Computed values

Calculations on LuScInN3 in Imm2 with PBEsol (remark: doubtful) yield a formation energy of -1.31 eV per atom.
With MACE-MPA-0+D3(BJ) (machine-learned potential), we obtain for Ba2CaTi3O9 in P4/mmm a formation energy of -3.32 eV per atom.
Calculations on Sn2C5Si in R3m with PBE yield a formation energy of 1.08 eV per atom.
With MS2, we obtain for Ba2Ag2PAs in P-6m2 (remark: doubtful: it includes the strain energy of another functional's geometry) a formation energy of -0.76 eV per atom.
Calculations on PtPdGeSi in Pmc2_1 with RPBE yield a formation energy of -0.46 eV per atom.
Calculations on Pb5SSe2Te2 in Imm2 with PBEsol yield a formation energy of -0.45 eV per atom.
Calculations on Pb2NbTiO6 in Pmm2 with MACE-MPA-0 (machine-learned potential) yield a formation energy of -2.27 eV per atom.
Calculations on 3R-WSe2 with r²SCAN+rVV10 yield a formation energy of -0.61 eV per atom. In experiments on WSe2 (P63/mmc), the formation enthalpy is -0.6409 eV/atom (powder, 298.15 K, fluorine combustion calorimetry).
With PBEsol, we obtain for TiTaW2 in Cmm2 a formation energy of 0.00 eV per atom.
With PET-MAD-S 1.6 (machine-learned potential), we obtain for TlGaAs2 in P4/mmm a formation energy of 0.11 eV per atom.
Calculations on InFe3O6 in R3 with PBEsol yield a formation energy of -1.31 eV per atom.
Calculations on KCo4SbO7 in Cmc2_1 with PBE+U yield a formation energy of -1.59 eV per atom.
Calculations on Hg2STe in P4/mmm with PBEsol yield a formation energy of -0.01 eV per atom.
Calculations on CoPtSi2 in P2_1 with r2SCAN (remark: doubtful: it includes the strain energy of another functional's geometry) yield a formation energy of -0.35 eV per atom.
Calculations on TiIrRu2Si4 in Pm with SevenNet-l3i5 (machine-learned potential) yield a formation energy of -0.61 eV per atom.
Calculations on Fe2RuPd in P4/mmm with PBE (remark: not the ground state) yield a formation energy of 0.08 eV per atom.